Calculated properties

A neutral Sb vacancy (VSb) (site 2 of 2) in Sb4As3Br3 (P-1, #2) (40-atom simulation cell, with respect to the elemental phases) was studied in PBE+D3(BJ), where its energy of formation equals 0.7 eV. Within PET-OMat-S (machine-learned potential), a neutral Mg antisite on the Si site (MgSi) in ordered MgGe0.5Si0.5O3 (R3, #146) (40-atom simulation cell, with respect to the elemental phases) is found to have an energy of formation of 5.3 eV. A neutral Ga-on-Sc antisite in ScGaAl2P4 (P4/mmm) (under +3% of biaxial strain in the (001) plane, 32-atom cell, from the pure elements) was studied in MACE-MPA-0 (machine-learned potential), where its energy of formation equals 2.8 eV. A neutral S vacancy (VS) (next to 3 Nb) in NbMoS4 (P-6m2, #187) (24-atom simulation cell, with respect to the elemental phases) was studied in PBE+D3(BJ), where its energy of formation equals 2.8 eV. Within PET-MAD-S 1.6 (machine-learned potential), a neutral Si-on-Pt antisite in ThPt2Si2 (Immm) (under -1.2% of biaxial strain in the (100) plane, 25-atom cell, from the pure elements) is found to have an energy of formation of 2.1 eV. Within MACE-MPA-0 (machine-learned potential), a neutral O vacancy (VO) (next to 1 Nb and 1 Ti) in Sr2TiNbO6 (P4/mmm, #123) (30-atom simulation cell, with respect to the elemental phases) is found to have an energy of formation of 5.9 eV. Within DFT (r2SCAN), a neutral Be antisite on the Au site (BeAu) in FeSi-type AuBe (32-atom simulation cell, Be-rich chemical potentials) (remark: doubtful) is found to have an energy of formation of 0.4 eV. Within DFT (r2SCAN), neutral H in an interstitial position (H_{i}) in InAlS3 (R3c, #161) (30-atom simulation cell, with respect to the elemental phases) is found to have an energy of formation of 1.7 eV. Within DFT (r2SCAN), a neutral Ca vacancy (next to 4 C, 6 Ca and 10 Si) in Ca2Si3C (R32) (24-atom cell, from the pure elements) (remark: doubtful: it includes the strain energy of another functional's geometry) is found to have an energy of formation of 1.6 eV. Within optB88-vdW, a neutral Ge vacancy (VGe) in ordered Ge0.5Sn0.5S0.5Se0.5 (R3m, #160) (28-atom simulation cell, with respect to the elemental phases) (remark: doubtful: it includes the strain energy of another functional's geometry) is found to have an energy of formation of 0.6 eV. Within optB88-vdW, a neutral Cu-on-Se antisite in BaCu2Se2 (I4/mmm) (25-atom cell, from the pure elements) is found to have an energy of formation of 2.7 eV. Within MACE-MPA-0+D3(BJ) (machine-learned potential), a neutral Nb-on-Ge antisite (site 2 of 2) in ScGe2NbO8 (I-4) (24-atom cell, from the pure elements) is found to have an energy of formation of -2.8 eV.